When the etch step (*O)2SiF2 + H2S(g) → (*O)SiF2(SH) + *OH (H2S breaking the Si-O back bond; once the site has reacted with 1 HF) on amorphous SiO2 with a surface OH density of 4.1 nm⁻² (at the Si that starts bonded to F at 1.57, F at 1.58, O at 1.60 and O at 1.61 Å, whose 1.61 Å bond breaks, 1.45 nm² cell) is calculated with HSE06-D3(BJ)//r2SCAN+rVV10 with a ωB97M-V cluster correction (remark: r2SCAN+rVV10 missed its lab check on barriers; one patch of a glass that a learned potential made; one site of one small amorphous model; the surface is metastable, as it has a lower form), the activation energy from the adsorbed state is 1.89 eV, the transition-state energy relative to the separated reactants is 1.47 eV and the energy barrier for the reverse reaction is 1.14 eV.

We ran RPBE//r2SCAN+rVV10 on the etch step H2O2(g) → H2O (near the surface, with no covalent bond to it) + O (on its neighbour Si and the site's own Si), with the surface's Si-Si (the named bond) parted (the first reaction of H2O2 near the Si-Si back bond of (*Si)2(*SiH)SiF) on silicon (100)-(2×1) with a single hydrogen on each dimer atom (1.18 nm² cell) (remark: r2SCAN+rVV10 missed its lab check on barriers; another bond may react more easily) and found that its activation energy from the adsorbed state is 0.71 eV, its transition-state energy relative to the separated reactants is 0.81 eV, its energy barrier for the back reaction is 5.05 eV and its largest cumulative energy rise between any state and a later one on the reaction pathway is 0.81 eV.